First-principles data

HSE06 run on TlAgS [Pnma], (010)-oriented surface, 8.7 Å thick layer finished: theoretical smallest direct gap = 2.032 eV
HSEsol run on Ge3SSeTe [Cm], (010)-oriented surface, 7.9 Å thick layer finished: theoretical smallest direct gap = 1.281 eV